We ran r2SCAN+rVV10 on Cs₂K₂TiO₄ (space group I4̄2m) and found that its electric field gradient (EFG) V_zz at cesium nuclei is 8.54 ×10²¹ V/m², its cesium electric field gradient (EFG) asymmetry parameter is 0.20, its Cs NQCC (absolute value) is 0.708 MHz, its highest NQR transition frequency for Cs is 0.151 MHz, its electric field gradient (EFG) V_zz at potassium nuclei is -6.97 ×10²¹ V/m² and its potassium electric field gradient (EFG) asymmetry parameter is 0.15.

We ran r²SCAN on ScPd8Al2 (space group Immm) and found that its electric field gradient (EFG) V_zz at scandium nuclei is -0.88 ×10²¹ V/m², its scandium electric field gradient (EFG) asymmetry parameter is 0.48, its Sc NQCC (absolute value) is 4.69 MHz, its highest NQR transition frequency for Sc is 0.980 MHz, its electric field gradient (EFG) V_zz at aluminum nuclei is 0.88 ×10²¹ V/m² and its aluminum electric field gradient (EFG) asymmetry parameter is 0.63.

We ran r²SCAN on NbPd₁₂Au₃ (space group P4/mmm) and found that its electric field gradient (EFG) V_zz at niobium nuclei is -0.80 ×10²¹ V/m², its niobium electric field gradient (EFG) asymmetry parameter is 0.00, its Nb NQCC (absolute value) is 6.20 MHz and its highest NQR transition frequency for Nb is 1.03 MHz.

We ran r2SCAN+rVV10 on C₁₄H₁₂INTe (space group P1̄) and found that its electric field gradient (EFG) V_zz at iodine nuclei is 45.9 ×10²¹ V/m², its iodine electric field gradient (EFG) asymmetry parameter is 0.09, its I NQCC (absolute value) is 763 MHz and its highest NQR transition frequency for I is 229 MHz.